DFT results

Sc4AuSeS2 in P2/m, neutral Sc vacancy (next to 1 Au, 3 S and 2 Se), 32-atom cell by hybrid DFT (HSE06) -> electronic density of states near the Fermi level (within about 0.4 eV) 0.416 states/eV per atom
NbVIr6 in P-6m2, #187 by DFT (PBEsol) -> electronic density of states near the Fermi level (within about 0.4 eV) 0.458 states/eV per atom, VRH shear modulus G 205.7 GPa, Young's modulus E in the Hill approximation 515.7 GPa, highest Γ-point phonon frequency of the simulation cell 232.2 cm-1, VIr3–NbIr3 mixing energy (P63/mmc endmembers as reference) 19.69 meV/atom, VRH Poisson's ratio 0.253
Ti2Ag in I4/mmm by SG4 -> electronic density of states near the Fermi level (within about 0.4 eV) 0.819 states/eV per atom
Sc2TiB6 in P-31m, #162, Zr replacing Sc (Zr_Sc), 1/12 substitution by MS0 -> electronic density of states near the Fermi level (within about 0.4 eV) 0.244 states/eV per atom
AgRh3Pt5 in Fmm2, #42 by DFT (PBEsol) -> electronic density of states near the Fermi level (within about 0.4 eV) 1.577 states/eV per atom, VRH shear modulus G 93.25 GPa, Young's modulus E in the Hill approximation 250.3 GPa, highest Γ-point phonon frequency of the simulation cell 203.5 cm-1, Rh4Pt5–Ag4Pt5 mixing energy (I4/mmm endmembers as reference) 58.69 meV/atom, VRH Poisson's ratio 0.342
ordered Mg0.5Zn2.5Au in C2/m, #12 by DFT (PBEsol) -> electronic density of states near the Fermi level (within about 0.4 eV) 0.272 states/eV per atom
Ca2Ru2O7 in I4_1/amd, #141, Pd replacing Ru (Pd_Ru), 1/8 substitution by hybrid DFT (HSE06) (remark: doubtful: the cells may differ in a second way, such as a distortion that only some of them made, so their differences needn't come from the stated change) -> electronic density of states near the Fermi level (within about 0.4 eV) 0.323 states/eV per atom
Sr2Ga3 in Cmcm, neutral Ga vacancy (site 2 of 3), 50-atom cell by r2SCAN+SOC -> electronic density of states near the Fermi level (within about 0.4 eV) 0.527 states/eV per atom
Rh3Sn7 in Im-3m, #229, neutral Rh-on-Sn antisite (Rh_Sn) (7-fold site), 40-atom simulation cell by r2SCAN+D3(BJ)-ATM -> electronic density of states near the Fermi level (within about 0.4 eV) 0.356 states/eV per atom
Hf8Zr2C7N in Pm, middle pair by hybrid DFT (HSE06) -> electronic density of states near the Fermi level (within about 0.4 eV) 0.247 states/eV per atom
Th2Al2C3 in Pnnm, no. 58, Ba-on-Th substitution, site fraction 1/8 by DFT (r2SCAN) -> electronic density of states near the Fermi level (within about 0.4 eV) 0.275 states/eV per atom
VCo3 in Pm-3m by DFT (LDA) -> electronic density of states near the Fermi level (within about 0.4 eV) 1.057 states/eV per atom
CoPt in R3m, #160 by WC -> electronic density of states near the Fermi level (within about 0.4 eV) 1.153 states/eV per atom, spin polarization near EF -48.62 %, largest local spin magnetic moment μ_spin 1.900 Bohr magnetons [measured: CoPt (CuAuI type, P4/mmm): ordered moment = 1.6 μB (for Co, ordered)]
Y2VIr3 in R-3m, #166, neutral Y-on-vanadium antisite (Y_V), 24-atom simulation cell by HISS+SOC -> electronic density of states near the Fermi level (within about 0.4 eV) 0.408 states/eV per atom
MgLaSn in I4/mmm, #139, neutral La vacancy defect (v_La), 30-atom simulation cell by DFT (r2SCAN) (remark: doubtful: the average over energy may be far from the value at the Fermi level itself, and can even change the other way) -> electronic density of states near the Fermi level (within about 0.4 eV) 0.501 states/eV per atom
VFeRh14 in P4/mmm, #123, Au replacing Rh (Au_Rh) (site 4 of 5), 1/28 substitution by BEEF-vdW -> electronic density of states near the Fermi level (within about 0.4 eV) 1.228 states/eV per atom, spin polarization near EF 1.98 %, net μ_spin per cell 6.901 Bohr magnetons, largest local spin magnetic moment μ_spin 2.939 Bohr magnetons
HfMoPt4Si6 in Pm, Ga substituting for Si (next to 2 Hf, 2 Mo and 2 Pt), 1 in 12 by DFT (r2SCAN) -> electronic density of states near the Fermi level (within about 0.4 eV) 0.296 states/eV per atom
B20 nickel monosilicide in P2_13, #198, Mg replacing Si (Mg_Si), 1/16 substitution by MS-PBEl -> electronic density of states near the Fermi level (within about 0.4 eV) 0.309 states/eV per atom
ZrNb2Fe9 in R-3m, #166, neutral Fe-on-Nb antisite (Fe_Nb), 36-atom simulation cell by DFT (PBEsol) -> electronic density of states near the Fermi level (within about 0.4 eV) 1.206 states/eV per atom, spin polarization near EF -11.31 %, net μ_spin per cell 36.16 Bohr magnetons, largest local spin magnetic moment μ_spin 2.700 Bohr magnetons
WMo4Rh5 in P4/mmm, Pd substituting for Rh (site 3 of 3), 20% Pd by hybrid DFT (HSE06) -> electronic density of states near the Fermi level (within about 0.4 eV) 0.453 states/eV per atom
MgPt6Bi in P4/mmm, #123, neutral Bi-on-Pt antisite (Bi_Pt) (next to 4 Bi and 8 Pt), 32-atom simulation cell by HSEsol -> electronic density of states near the Fermi level (within about 0.4 eV) 0.467 states/eV per atom
RuCoAl2 in Pmm2, #25 by DFT (PBEsol) -> electronic density of states near the Fermi level (within about 0.4 eV) 0.629 states/eV per atom
Zr5C4N in C2/m, #12 by DFT (LDA) -> electronic density of states near the Fermi level (within about 0.4 eV) 0.184 states/eV per atom
Sc2C in R-3m by DFT (r2SCAN) -> electronic density of states near the Fermi level (within about 0.4 eV) 0.620 states/eV per atom
ordered HfS0.25Se0.75Te in Pm, #6, neutral Hf vacancy defect (v_Hf) (site 2 of 4), 24-atom simulation cell by rev-vdW-DF2 (remark: doubtful: the cell, or its vacuum, may be too small for this result) -> electronic density of states near the Fermi level (within about 0.4 eV) 0.353 states/eV per atom
La2Pd6BSn in C2/m, #12 by HISS -> electronic density of states near the Fermi level (within about 0.4 eV) 0.400 states/eV per atom
CaYO4 in Cm, #8, P replacing O (P_O) (site 2 of 4), x_P = 6.25% by hybrid DFT (HSE06) -> electronic density of states near the Fermi level (within about 0.4 eV) 0.237 states/eV per atom
BaMgAu2Ga in I-4m2, neutral Mg-on-Au antisite, 25-atom cell by DFT (r2SCAN) -> electronic density of states near the Fermi level (within about 0.4 eV) 0.525 states/eV per atom
Y6CoSn2 in P31m, neutral Sn vacancy, 27-atom cell by DFT (PBEsol) -> electronic density of states near the Fermi level (within about 0.4 eV) 1.288 states/eV per atom
CaLaZn in I4mm, #107 by DFT (PBEsol) -> electronic density of states near the Fermi level (within about 0.4 eV) 0.979 states/eV per atom
Rb2LiCdF6 in Fm-3m, #225, neutral interstitial Rb (Rb_i), 40-atom simulation cell by DFT (r2SCAN) (remark: doubtful: the average over energy may be far from the value at the Fermi level itself, and can even change the other way) -> electronic density of states near the Fermi level (within about 0.4 eV) 0.502 states/eV per atom
Ca2Au3InGa4 in P-4m2, #115 by r2SCAN+SOC -> electronic density of states near the Fermi level (within about 0.4 eV) 0.362 states/eV per atom